crystal & case & theory & remark & conduction band discontinuity, E$_c$(GaSe) − E$_c$(polar layer) [eV] & lowest conduction-band energy of GaSe referred to the vacuum on the polar-layer side of the heterostructure [eV] \\
\hline
GaSe monolayer on a polar CuBiP$_2$Se$_6$ monolayer & √3×√3 supercell stacked on 1×1 with a 30° rotation, lattice mismatch taken up by the polar layer, whose dipole points away from the GaSe on its side without Cu & optB86b-vdW & not checked against measurements & 0.741 & -3.607 \\